Computed values

- hexagonal Ge2Hf3Rh3Si [#174]: vdW-DF-cx (remark: doubtful: it includes the strain energy of another functional's geometry) ΔE_mix vs. P-62m HfRhGe and P-62m HfRhSi -0.856 meV/atom